Task: estimate the RPBE//rev-vdW-DF2 result for the reaction SiHCl3* → SiHCl2* + Cl* on Si-terminated PtSi(011) (axes b < a < c) precovered with 6.3 Cl per nm² (1.58 nm² cell) (remark: the layer rearranges into a higher form than its reference, and a lower one may exist; the barrier may be too high, as the path starts above the reactants' lowest state; the surface itself rearranges).
Answer: reverse activation barrier from the separately adsorbed products 1.17 eV